Simulation summary

1. orthorhombic tantalum(V) nitride, Cd_Ta, 8f position, CN = 6 (N), average neighbour distance 2.09 Å: r2SCAN (remark: this charge state isn't settled) dNN(Cd–N) at q = +3 2.12 Å, Cd dopant offset from the lattice site at q = +3 0.12 Å, dNN(Cd–N) at q = 0 2.07 Å, Cd dopant offset from the lattice site at q = 0 0.02 Å, dNN(Cd–N) at q = -3 2.10 Å, Cd dopant offset from the lattice site at q = -3 0.17 Å